DFT results

At the r²SCAN level, cleavage through a sheet of Te on Ru sites in the (0001) plane of Ru [No. 194] (tellurium sheet concentration 3.95/nm², equivalent to 1 in every 4 primitive planar cells, neutral supercell, split at an interlayer distance of 2.13 Å) (remark: not checked against measurements) shows a relaxed W_sep (total for the two surfaces) of 3.85 J m⁻².
According to r²SCAN+rVV10 on r²SCAN geometries, cleavage through a sheet of interstitial H in the (100) plane of Ir [No. 225] (H areal density 13.54 nm⁻², i.e. 1 per 2D primitive cell, uncharged cell, interlayer spacing 1.92 Å at the cut) (remark: not checked against measurements) has a relaxed W_sep (total for the two surfaces) of 3.08 J m⁻².